{"compound": "protonolysis reaction HfI4(g) + HBr(g) → HfBrI3(g) + HI(g)", "method": "PBE0-D3(BJ)//ωB97X-D3(BJ)", "remark": "the same calculation in ωB97M-V missed its lab check on transition metals' reaction enthalpies", "ΔH_rxn at 298 K [kJ/mol]": -12.0}
{"compound": "ferroelectric orthorhombic hafnium dioxide", "system": "Co at an interstitial site (Co_i)", "method": "r2SCAN", "Bader charge of the Co atom in charge state -3 [e]": -0.50}
{"compound": "SiH3SiH2–H bond-breaking step Si2H6* → SiH3SiH2* + H* on Si-terminated CoSi2(111) with 1.8 PF3 nm⁻² preadsorbed", "system": "A = 1.12 nm²", "method": "RPBE//rev-vdW-DF2", "remark": "an adsorbed state may be short-lived; the barrier may be far too high, as the top wasn't joined to the reactant; no saddle, as the path falls straight to the products", "maximum energy along the proposed path relative to the separately adsorbed products [eV]": 1.17}
{"compound": "amorphous 4:1:1 indium-gallium-zinc oxide", "system": "O atom (of a hydroxyl; neighbours Zn at 2.06 Å (which has 4 O), Zn at 2.15 Å (4 O), In at 2.25 Å (6 O); H at 0.973 Å; 0.97 Å from the defect) at interstitial H (charge +1; as a hydroxyl; nearest metals Zn at 2.4 Å, Zn at 2.5 Å, In at 2.6 Å, Ga at 2.6 Å and Ga at 2.8 Å)", "method": "r2SCAN", "remark": "such values missed their lab check; a learned potential made the glass", "C_Q(¹⁷O) [MHz]": -5.63, "quadrupole asymmetry parameter η": 0.10}
{"compound": "α-cristobalite SiO2(101) slab bearing 4.9 single silanols (≡Si-OH) per square nanometer of surface", "system": "band of the Si-O stretch of OH bonded to Si (one mode per cell) at the reacting site after the step Hf-O-H* + Ti(OMe)4 → Hf-O-Ti(OMe)3* + MeOH (earlier: HfCl4 binds at O-H and loses Cl as HCl, then H2O replaces the grafted group's Cl with OH, releasing HCl (three times)), simulation cell of 1.6 nm²", "method": "r2SCAN+rVV10", "remark": "such values missed their lab check in r2SCAN+rVV10; the product may have lower forms", "ω_harm [1/cm]": 951, "harmonic frequency ω of the deuterated analog (D for H) [1/cm]": 955}
{"compound": "rutile (titania)", "system": "Mo-on-Ti substitution (Mo_Ti), charge -1, spin 3/2, about D2h symmetry, nucleus: Ti with 6 O at 1.92 to 2.00 Å, 3.56 Å from the atom with the most spin, mean of 4 alike", "method": "r2SCAN on HSE06 geometries", "remark": "hardly checked against measurements for such a metal; much of the isotropic part may be the PAW potential's error; the orbital term is left out, and may be large; in a test radical the isotropic part was over 25% off the all-electron value", "⁴⁷Ti isotropic hyperfine coupling constant [MHz]": -1.01}
{"compound": "the gas-phase dissociation BMe2(CH2Ph)⁺ → BMe2⁺ + CH2Ph", "method": "ωB97M-V//ωB97X-D3(BJ)", "remark": "not checked against measurements", "ΔE of dissociation at 0 K [eV]": 1.62}
{"compound": "layered hexagonal GaN co-doped with 16.7 cat% Ca and 16.7 cat% Si, held flat", "system": "epitaxially strained to the (0001) plane of the wurtzite phase at +2% biaxial strain, single Ga32Ca8Si8N48 SQS", "method": "r2SCAN+rVV10", "mean net Bader charge of Ga [e]": 1.66, "mean net Bader charge of Ca [e]": 1.42, "mean net Bader charge of Si [e]": 3.10, "mean net Bader charge of N [e]": -1.86}
{"compound": "CH3–Si(111) with 100% coverage of the atop sites", "system": "surface C atom (bonded to 3 H, and to F of the adsorbate; 3.1 Å above the adsorbate-free surface's top heavy atom) beside reacted XeF2 (split into Xe (with no bond to the surface), CH3F (with CH3 from the slab, with no bond to the surface) and F (on Si)), surface concentration Γ = 0.87 nm⁻²", "method": "r2SCAN on r2SCAN+rVV10 geometries", "remark": "other products may be lower; less sure, as electrons probably drifted into a level that the hole pulls down", "Q_Bader of C (final state, incl. core-hole charge) [e]": -0.47}
{"compound": "non-crystalline Ga-Zn oxide of metal composition Ga:Zn = 1:1", "system": "Ga atom (bonded to 4 O; 3.66 Å from the defect) at an O vacancy holding two H (charge +2; as one H on metal and a hydroxyl; the missing O was bonded to 2 Ga and 1 Zn; nearest metals Ga at 1.7 Å, Ga at 1.9 Å, Zn at 2.3 Å, Zn at 2.7 Å and Ga at 3.4 Å)", "method": "r2SCAN", "remark": "such values missed their lab check; a learned potential made the glass", "quadrupole interaction constant C_Q of the ⁷¹Ga nucleus [MHz]": 4.9, "quadrupole asymmetry parameter η": 0.26}
{"compound": "amorphous 2:1:1 indium-gallium-zinc oxide", "system": "O atom (of a hydroxyl; neighbours In at 2.12 Å (which has 6 O), In at 2.12 Å (6 O); H at 0.966 Å; 0.97 Å from the defect) at interstitial H (charge +1; as a hydroxyl; nearest metals In at 2.5 Å, In at 2.5 Å, Ga at 2.5 Å, Ga at 2.5 Å and In at 2.9 Å), broadening width 1 eV, energies corrected to reproduce the experimental peak in ZnO", "method": "r2SCAN with half a core hole", "remark": "such values missed their lab check; a learned potential made the glass", "O K-edge XANES onset energy at σ = 0.25 Mb [eV]": 534.00, "center of mass of the O K-edge XAS spectrum between 528 and 548 eV [eV]": 540.00, "O K-edge NEXAFS peak position (1st of 2) [eV]": 536.5, "O K-edge photoabsorption peak location (no. 2 of 2) [eV]": 541.1}
{"compound": "a C vacancy with added 3 H near the interface of SiO2 on the polar faces of 4H-SiC", "system": "3.8 Å into the 4H-SiC from interface 1, the Si face, (0001), of 4H-SiC against SiO2", "method": "r2SCAN", "remark": "one site in one model; not checked against measurements", "binding energy (positive if bound) relative to 3 free H atoms (Fermi level at the CBM of 4H-SiC) [eV]": 7.06}
{"compound": "atomic N adsorbed on GaN(10-10), with one NH2 on each top Ga and one H on each top N", "system": "coverage 1.01 per nm², reacted: N2H2 (with NH2 from the surface, on Ga)", "method": "ωB97M-V//r2SCAN+rVV10", "remark": "not checked against measurements; other products may be lower", "reactive adsorption energy relative to the gas-phase molecule (negative = exothermic) [eV]": -2.44}
{"compound": "H2O2* → OOH* + H* on Ir(111) already carrying 2.9 × 10¹⁴ PF3/cm²", "system": "A = 1.03 nm²", "method": "r2SCAN+rVV10//rev-vdW-DF2", "remark": "the same calculation in rev-vdW-DF2 missed its lab check on clean surfaces' barriers; any barrier to entering the layer is left out; a reactant or product has no intact minimum; further bonds break past the saddle", "TS energy vs. gas-phase reactant [eV]": -0.19}
{"compound": "Ga adatom on free-standing 1L 1H-MoTe2 with one V_Mo point defect", "method": "rev-vdW-DF2 on r2SCAN+rVV10 geometries", "remark": "the same calculation in r2SCAN+rVV10 missed its lab check", "E_ads at the most favorable site, referenced to the isolated atom, positive for binding [eV]": 3.56, "energy change from an adatom on the pristine sheet to the most stable site [eV]": -2.33}
{"compound": "β-Si3N4(0001) covered with NH2 (6.0 nm⁻²) and NH (6.0 nm⁻²)", "system": "band of the Si-N stretch of NH2 bonded to Si (mixed with the motion of the slab's own bonds; rock of NH2 bonded to Si; 5 modes per cell) at the reacting site after the step N-H* + HfI4 → N-HfI3* + HI, simulation cell of 1.5 nm²", "method": "r2SCAN+rVV10", "remark": "the product may have lower forms", "avg. bond length (stretching bonds) [angstrom]": 1.719, "Cartesian IFC between the bonded atoms in the bond direction [eV/Å²]": 21.0, "contrib. of named motion to band [%]": 59}
{"compound": "grain boundary diffusion of Pt along the Σ5 (310)[001] symmetric tilt grain boundary in fcc Rh", "method": "r2SCAN", "remark": "this method missed its lab check; may depend on the cell's width", "migration energy of the Pt interstitial or interstitialcy along [001] [eV]": 0.53}
{"compound": "Ti3SiC2", "space_group": "P63/mmc", "system": "Au migration by the vacancy mechanism, on Si's site, paired with a vacancy of Si", "method": "RPBE on r2SCAN geometries", "remark": "not checked against measurements", "binding energy of the solute–vacancy pair (positive values mean binding) [eV]": -0.01}
{"compound": "oxygen vacancy near the a-La2O3/a-SiO2 interface", "system": "a-La2O3 side, 0.5 Å from interface 1, local coordination 2 La + 1 Si, Fermi level at the valence band maximum of a-La2O3, O2 molecule reference", "method": "HISS", "remark": "one site in one model; a nearby site is lower; a lower state of another sort isn't counted; not converged with the cell's size; a lower structure may be missing; not checked against measurements", "E_f (q = +2) [eV]": 1.59}
{"compound": "GaAs", "space_group": "F-43m", "system": "interstitial Be at the As core of the 30° Shockley partial, Burgers vector 1/6⟨112⟩, line along ⟨110⟩, glide plane (111), core structure: glide set, with its core atoms paired along the line, one defect per 16.0 Å of line", "method": "HSE06 on r2SCAN geometries", "remark": "not checked against measurements", "lowest-formation-energy charge state in the dislocation core, EF at midgap [e]": 0.00, "equilibrium charge state q in the bulk for EF = E_VBM + Eg/2 [e]": 2, "(+2/0) transition level above the bulk valence band maximum for the defect in bulk material [eV]": 0.76}
{"compound": "amorphous In-Ga oxide (In:Ga = 3:1)", "system": "O atom (of a hydroxyl; neighbours In at 2.16 Å (which has 5 O), In at 2.36 Å (7 O), In at 2.47 Å (6 O); H at 0.979 Å; 0.98 Å from the defect) at interstitial H (charge +1; as a hydroxyl; nearest metals In at 2.7 Å, In at 2.7 Å, In at 2.8 Å, In at 2.9 Å and In at 3.0 Å), 1 eV broadening, energy scale calibrated to ZnO's measured peak", "method": "r2SCAN with half a core hole", "remark": "not checked against measurements; a learned potential made the glass; includes a lasting rearrangement of the glass", "O K-edge XAS peak cross-section (1st of 4 peaks) [Mb]": 0.74, "maximum cross-section σ_max of O K-edge absorption peak 2 of 4 [Mb]": 1.24, "O K-edge XAS peak height (absolute cross section, 3rd of 4 peaks) [Mb]": 1.49, "O K-edge XAS peak cross-section (peak 4 of 4) [Mb]": 0.45}
{"compound": "conversion of adsorbed AlCl3 and adsorbed NiCl2 into adsorbed AlCl4 and adsorbed NiCl on Al-terminated NiAl(100)", "method": "optB88-vdW//rev-vdW-DF2", "remark": "this method puts whole depositions too far uphill", "energy change of the surface reaction, each species adsorbed on its own [eV]": 0.25}
{"compound": "phosphorus-doped 2H-MoSe2 (P63/mmc) at a doping level of 3.2×10²⁰ atoms/cm³ (1% Se-site substitution)", "system": "layered bulk crystal, periodic neutral dopants, pristine r2SCAN+rVV10 cell, no SOC", "method": "LAK on r2SCAN+rVV10 geometries", "remark": "not checked against measurements", "CBM weight on P [%]": 0.1, "conduction band edge spin splitting (minority minus majority) [eV]": 0.002}
{"compound": "the gas-phase abstraction WH2Cp2 + O → WHCp2 + OH", "method": "transition-state theory with Eckart tunneling on ωB97M-V//ωB97X-D3(BJ)", "remark": "not checked against measurements; in ωB97M-V at 300 °C it's limited by collisions, so only an upper bound; the pair may lose H2 instead; overstated, as the saddle lies below the reactants; the pair may be trapped as a complex; strong spin-orbit coupling is left out", "log10(k∞/cm³ molecule⁻¹ s⁻¹) at 100 °C": -9.2, "log10(k∞/cm³ molecule⁻¹ s⁻¹) at 200 °C": -9.2, "log10(k∞/cm³ molecule⁻¹ s⁻¹) at 300 °C": -9.2, "log10(k∞/cm³ molecule⁻¹ s⁻¹) at 400 °C": -9.1}